Computed values

At the r2SCAN level, a Ga atom (bonded to 4 O and 1 H; to 5 O without the defect; 1.74 Å from the defect) at an O vacancy holding two H (charge +2; as one H on metal and a hydroxyl; the missing O was bonded to 3 Ga; nearest metals Ga at 1.8 Å, Ga at 1.9 Å, Ga at 2.3 Å, Ga at 3.0 Å and Ga at 3.7 Å) in Ga2O3 in the amorphous phase (remark: not checked against measurements; a learned potential made the glass; without the cell's charged background, about 0.2 eV higher per unit of positive charge; with the core hole its sign may differ) shows an initial-state ΔBE(Ga 1s) vs. the Ga mean in the defect-free film of 1.03 eV and a change in the atom's initial-state Ga 1s binding energy on introducing the defect of 1.31 eV.